* PtTaAs2Br2 (space group Pm): PBE+D3(BJ) average interlayer spacing 6.939 Å
* Sn4SSe2Te (space group Pm): rev-vdW-DF2 average interlayer spacing 11.70 Å
* MoReS4 (space group Pm): PBE+D3(BJ) average interlayer spacing 6.013 Å
* MoWS2Te2 (space group Cm): r2SCAN+D3(BJ) average interlayer spacing 6.875 Å
* HfSnS4 (hafnium tin sulfide) (space group C2/m): PBE+D3(BJ) average interlayer spacing 5.793 Å
* Sn7ZnO8 (tin zinc oxide) (space group Cm): PBE+D3(BJ) average interlayer spacing 4.721 Å
* Ni2P2As3F3 (space group Cm): rev-vdW-DF2 average interlayer spacing 6.555 Å
* SnZrSSe3 (space group Cm): PBE+D3(BJ) average interlayer spacing 5.987 Å
* Mo2WS3Se3 (space group Cm): PBE+D3(BJ) average interlayer spacing 6.221 Å
* Bi4SSeTe4 (space group C2/m): PBE+D3(BJ) average interlayer spacing 9.871 Å
* Sb4S3Se3 (space group P2/m): PBE+D3(BJ) average interlayer spacing 9.562 Å
* TiHfAs2Br2 (space group Pm): PBE+D3(BJ) average interlayer spacing 6.135 Å
* Hf2TiS6 (hafnium titanium sulfide) (space group C2/m): r2SCAN+D3(BJ) average interlayer spacing 5.804 Å
* WMoO6 (space group Pm): rev-vdW-DF2 average interlayer spacing 7.088 Å
* Bi2Sb4Te9 (space group C2/m): PBE+D3(BJ) average interlayer spacing 10.01 Å
* Mo3SSe4Te (space group Cm): PBE+D3(BJ) average interlayer spacing 6.399 Å